hydroxylated (-111)-oriented monoclinic HfO2 surface with 2.3 × 10¹⁴ terminal and 2.3 × 10¹⁴ bridging OH per cm², band of the bend of OH bonded to two Hf (the lower in wavenumber of 2 such; 3 modes per cell) at the reacting site before the step O-H* + TaCl5 → O-TaCl4* + HCl, 1.3 nm² cell / DFT-PBEsol (remark: not checked against measurements; rough, from few k-points) / total in-plane IR intensity per cell (both components added): 400 km/mol
α-aluminium oxide, silicon substituting for aluminum paired with zirconium substituting for aluminum (Si_Al–Zr_Al), charge +1, spin 1/2, about C1 symmetry, nucleus: Al with 6 O at 1.84 to 1.98 Å, 3.57 Å from the atom with the most spin / hybrid DFT (HSE06) (remark: this charge is never the stable one; the isotropic part lacks core polarization) / isotropic component of the aluminum-27 hyperfine interaction: 8.93 MHz / ²⁷Al anisotropic hyperfine constant b (A∥ = a + 2b): 0.75 MHz